With r2SCAN, we obtain for a Zn atom (bonded to 5 O at 1.96 to 2.31 Å) in amorphous InGaZnO4 (defect-free, quenched sample 1) (remark: such values missed their lab check; a learned potential made the glass) a quadrupole coupling C_Q of ⁶⁷Zn of -22.7 MHz and a field-gradient asymmetry η of 0.28.